With HISS, we obtain for orthorhombic Ti₆Ru₅Ir (001) (space group Immm) (film 6.5 angstroms in thickness) (remark: doubtful: it includes the strain energy of another functional's geometry) a surface energy of 3.23 J/m^2.
Calculations on tetragonal BaCu₂P₂ (100) (space group I4/mmm) (film 7.9 angstroms in thickness) with vdW-DF2 (remark: doubtful: it includes the strain energy of another functional's geometry) yield a surface energy of 0.60 J/m^2.
Calculations on hexagonal Y₃PtZn₃Si₂ (101̄0) (space group P6̄2m) (film 5.9 angstroms in thickness) with hybrid DFT (HSE06) (remark: doubtful: it includes the strain energy of another functional's geometry) yield a surface energy of 1.50 J/m^2.
With DFT-LDA, we obtain for tetragonal BaPtZn₃ (100) (space group I4mm) (film 6.6 angstroms in thickness) (remark: doubtful: it includes the strain energy of another functional's geometry) a surface energy of 1.23 J/m^2.
With hybrid DFT (HSE06), we obtain for orthorhombic MoPd₂ (100) (space group Cmcm) (film 12.3 angstroms in thickness) (remark: doubtful: it includes the strain energy of another functional's geometry) a surface energy of 2.31 J/m^2.
Calculations on inverse perovskite Sr₃GeO (100) (space group Pnma) (film 7.1 angstroms in thickness) with hybrid DFT (HSE06) yield a surface energy of 0.55 J/m^2.
With r²SCAN+SOC, we obtain for the (100) surface of YPd2Si (space group Pnma) (7.3 Å film) (remark: doubtful: it includes the strain energy of another functional's geometry) a surface energy of 1.75 J/m^2.
Calculations on orthorhombic LaY₃In₂ (110) (space group Pmc2₁) (film 4.7 angstroms in thickness) with DFT (r2SCAN) (remark: doubtful: it includes the strain energy of another functional's geometry) yield a surface energy of 1.11 J/m^2.
With r²SCAN+D3(BJ), we obtain for the (010) surface of Ta3O7F (space group Cmmm) (16.0 Å film) a surface energy of 1.51 J/m^2.
Calculations on rhombohedral NaYTl₂Cl₆ (101̄0) (space group R3̄) (film 8.7 angstroms in thickness) with DFT (PBEsol) yield a surface energy of 0.26 J/m^2.
Calculations on rhombohedral Y₄C₂Te (112̄0) (space group R3̄m) (film 3.7 angstroms in thickness) with DFT (r2SCAN) yield a surface energy of 0.83 J/m^2.
Calculations on monoclinic W₂Mo₉ (001) (space group C2/m) (film 10.9 angstroms in thickness) with DFT (PBEsol) yield a surface energy of 3.65 J/m^2.
With hybrid DFT (HSE06), we obtain for L21 ThAu₂In (110) (film 5.0 angstroms in thickness) (remark: doubtful: it includes the strain energy of another functional's geometry) a surface energy of 0.99 J/m^2.
With rev-vdW-DF2, we obtain for tetragonal Pd₄Au₃Sn (100) (space group I4/mmm) (film 8.4 angstroms in thickness) (remark: doubtful: it includes the strain energy of another functional's geometry) a surface energy of 1.36 J/m^2.
With r²SCAN+SOC, we obtain for perovskite SrIrO₃ (100) (film 11.2 angstroms in thickness) (remark: doubtful: it includes the strain energy of another functional's geometry) a surface energy of 1.43 J/m^2.
Calculations on the (11-20) surface of La4N2O (space group R-3m) (5.4 Å film) with hybrid DFT (HSE06) (remark: doubtful: it includes the strain energy of another functional's geometry) yield a surface energy of 0.83 J/m^2.
With PET-OMat-S (machine-learned potential), we obtain for monoclinic Pt₃Si (110) (film 4.5 angstroms in thickness) a surface energy of 1.30 J/m^2.
With vdW-DF-C09, we obtain for monoclinic Sr₅Sn₂ (001) (space group C2/c) (film 12.6 angstroms in thickness) (remark: doubtful: it includes the strain energy of another functional's geometry) a surface energy of 0.85 J/m^2.
With DFT (r2SCAN), we obtain for rhombohedral Al₅PAsSb₃ (112̄0) (space group R3m) (film 8.4 angstroms in thickness) a surface energy of 0.63 J/m^2.
Calculations on rhombohedral Ta₂Mo₃ (0001) (space group R3̄m) (film 4.6 angstroms in thickness) with hybrid DFT (HSE06) (remark: doubtful: it includes the strain energy of another functional's geometry) yield a surface energy of 3.62 J/m^2.
With PET-MAD-S 1.6 (machine-learned potential), we obtain for the (11-20) surface of La2RhAs2 (space group P63/mmc) (8.5 Å film) a surface energy of 1.11 J/m^2.
Calculations on gamma-MnO₂ (001) (space group C2/m) (film 15.0 angstroms in thickness) with DFT (PBEsol) (remark: not the ground state) yield a surface energy of 0.80 J/m^2.
Calculations on hexagonal La₆In₂Al (101̄0) (space group P6̄2m) (film 14.6 angstroms in thickness) with hybrid DFT (HSE06) (remark: doubtful: it includes the strain energy of another functional's geometry) yield a surface energy of 0.84 J/m^2.
Calculations on the (100) surface of YTaO4 (space group I41md) (10.4 Å film) with DFT (PBEsol) yield a surface energy of 0.87 J/m^2.